Within HSE06 hybrid DFT, the C-Si pair (C_O–Si_Hf) in baddeleyite-type HfO₂ (charge -1, spin 1/2, on the O site with 4 Hf at a mean 2.20 Å, about C1 symmetry, nucleus: Hf with 6 O at 2.05 to 2.30 Å and 1 C at 2.51 Å, 2.51 Å from the atom with the most spin) (remark: this charge is never the stable one; the isotropic part lacks core polarization) is found to have an isotropic component of the ¹⁷⁷Hf hyperfine tensor of 21.7 MHz and a ¹⁷⁷Hf anisotropic hyperfine parameter b (A∥ = a + 2b) of 2.76 MHz.